Calculations on NbC in Cmcm (lattice parameters set to NbB values) with DFT-LDA yield a density of electronic states g(E) within roughly 0.2 eV on either side of the Fermi level of 0.560 states/eV per atom and a ⟨v_F⟩ of 5.619 10⁵ m/s.
With r2SCAN meta-GGA, we obtain for YTlSe2 in R-3m a lattice parameter along the a axis of 4.170 angstrom, a c-axis lattice parameter of 23.23 angstrom, a D_calc of 6.426 g/cc, an avg. NN distance r_NN of 2.991 angstrom and a mean bond length at the Y site for 6-fold coordination of 2.881 angstrom. In the lab, it shows a = 4.2, c = 23.26 Å (α-NaFeO2 type). In the lab, YTlSe2 (monoclinic) shows a density of 6.34 g/cm³ (X-ray).
With DFT (PBEsol), we obtain for Hf2V2W3 in R-3m (lattice parameters set to Ti2V2W3 values) a phonon-induced electrical resistivity parallel to the basal plane at room temperature of 27.65 uOhm cm, a 300 K lattice-scattering resistivity along c of 24.15 uOhm cm, a λ_e-ph of 0.789 and an electronic mean free path ℓ at room temperature of 3.052 nm.
Calculations on Bi2GeO5 in Cmc21 ((100) plane strained biaxially by +1.5%, remaining dimensions unchanged) with DFT (PBEsol) yield a strain energy per atom of 2.876 meV/atom and an average in-plane stress (tensile positive) of 2.035 GPa.
With DFT-LDA, we obtain for Cs2ZnF5 in P4/mmm (under biaxial strain of +2% in the (001) plane) a strain energy per atom of 1.828 meV/atom and an average in-plane stress (tensile positive) of 0.789 GPa.
Calculations on Al2B2NAs3 in Cm with MACE-MPA-0 (machine-learned potential) (remark: without LO-TO splitting) yield a highest phonon wavenumber at q = 0 (without LO–TO splitting) of 780 cm⁻¹.
Calculations on TiSiC2 in P-4m2 (+2.4% [100] uniaxial strain, lateral dimensions fixed) with r2SCAN meta-GGA yield a strain energy per atom of 7.367 meV/atom and a σ (uniaxial, tension positive) of 8.288 GPa.
With BEEF-vdW, we obtain for GaAl2As2Sb in Imm2 ((010) plane strained biaxially by +3.6%, remaining dimensions unchanged) a computed lowest direct band-gap energy E_dir of 0.361 eV.
With PET-OMat-S (machine-learned potential), we obtain for TiZn2Ga in P4/mmm a Voigt–Reuss–Hill shear modulus of 59.90 GPa, a Hill Young's modulus E_H of 148.8 GPa, an elastic stiffness constant C11 of 161.8 GPa, an elastic stiffness constant C12 of 76.15 GPa, an elastic stiffness constant C13 of 56.99 GPa and an elastic stiffness constant C33 of 162.1 GPa.
Calculations on Ta5W in P-3m1 (at 4 GPa) with HSE06 hybrid DFT yield a computed energy gap of 0.0 eV.
Calculations on WMoSi2C4 in P3m1 with DFT (PBEsol) yield an enthalpy of formation of 0.2 eV/atom.
With r2SCAN meta-GGA, we obtain for Sc5Ga3N8 in R-3m a computed energy gap of 1.3 eV.